Simulation summary

With rSCAN, we obtain for GeSi₃C₃Sn (#8) (remark: doubtful: it includes the strain energy of another functional's geometry) an energy of formation of 0.27 eV/atom.

With vdW-DF3-opt2, we obtain for SnBa₂Ge (#38) (remark: doubtful: it includes the strain energy of another functional's geometry) an energy of formation of -0.70 eV/atom.

Calculations on CdCu₂SiSe₂Te₂ (#42) with PET-MAD-S 1.6+D3(BJ) (machine-learned potential) yield an energy of formation of -0.32 eV/atom.

Calculations on GaIn₄PSb₄ (#160) with LDA yield an energy of formation of -0.10 eV/atom.

Calculations on Mo₃WN₄ (#156) with AM05 (remark: doubtful: it includes the strain energy of another functional's geometry) yield an energy of formation of -0.19 eV/atom.

Calculations on PdTeO₃ (#11) with r2SCAN+rVV10 yield an energy of formation of -0.85 eV/atom.

With LDA, we obtain for NbTaV (Imma) (remark: doubtful: it includes the strain energy of another functional's geometry) an energy of formation of 0.10 eV/atom.

With rev-vdW-DF2, we obtain for ZnZr₂N (#63) (remark: doubtful: it includes the strain energy of another functional's geometry) an energy of formation of -1.19 eV/atom.

With LDA, we obtain for InAlPd₄Sc₆ (#139) (remark: doubtful: it includes the strain energy of another functional's geometry) an energy of formation of -0.75 eV/atom.

Calculations on Ir2Ga3 (P-3m1) with LAK (remark: doubtful: it includes the strain energy of another functional's geometry) yield an energy of formation of -0.46 eV/atom.

With vdW-DF3-opt2, we obtain for Ag₄ICl₃ (#221) an energy of formation of -0.50 eV/atom.

With GGA-PBEsol, we obtain for AlScCuAgS₄ (#82) an energy of formation of -0.97 eV/atom.

Calculations on ZnCd₄S₄Te (#44) with GGA-PBEsol yield an energy of formation of -0.59 eV/atom.

Calculations on SnCuRhTi (#216) with GGA-PBEsol yield an energy of formation of -0.48 eV/atom.

Calculations on Ga₂Ca₃As₄ (#15) with PBEsol+D3 yield an energy of formation of -0.89 eV/atom.

Calculations on Ag₃ScLa₂ (#123) with HSE yield an energy of formation of -0.25 eV/atom.

Calculations on AlCdSbSe (#160) with SevenNet-l3i5 (machine-learned potential) yield an energy of formation of -0.44 eV/atom.

Calculations on AuAgN₄Te₂ (#2) with LDA yield an energy of formation of 0.08 eV/atom.

With BEEF-vdW, we obtain for KRbP₂F₈ (#5) an energy of formation of -2.58 eV/atom.

With r²SCAN, we obtain for AlLuSi₂O₇ (#5) an energy of formation of -3.29 eV/atom.

With r2SCAN+SOC, we obtain for Pt₃Ta (#221) an energy of formation of -0.55 eV/atom.

Calculations on CaNiCuSi (P-6m2) with rev-vdW-DF2 (remark: doubtful: it includes the strain energy of another functional's geometry) yield an energy of formation of -0.43 eV/atom.

Calculations on Ge₆S₂Se₃Te (#10) with r2SCAN+rVV10 yield an energy of formation of -0.15 eV/atom.

Calculations on Sr2ZnCd3Pb2Si2 (C2) with SG4 yield an energy of formation of -0.18 eV/atom.

With r²SCAN, we obtain for SnSi₅C₆ (#25) an energy of formation of -0.12 eV/atom.

Calculations on C11b PdTi₂ with GGA-PBEsol yield an energy of formation of -0.46 eV/atom.

Calculations on AlGa₄N₄Sb (#44) with GGA-PBEsol yield an energy of formation of -0.33 eV/atom.

With LDA, we obtain for SnAlLa₂ (#38) (remark: doubtful: it includes the strain energy of another functional's geometry) an energy of formation of -0.60 eV/atom.

With r²SCAN, we obtain for Ta2B (R3m) an energy of formation of -0.32 eV/atom.

With HSE, we obtain for Ag₃PtSc₄ (#123) an energy of formation of -0.57 eV/atom.

Calculations on Hf₃Sr₂O₈ (#12) with SOGGA (remark: doubtful: it includes the strain energy of another functional's geometry) yield an energy of formation of -3.41 eV/atom.

With HSE, we obtain for Ni₂LaB₂ (#15) (remark: doubtful: it includes the strain energy of another functional's geometry) an energy of formation of -0.44 eV/atom.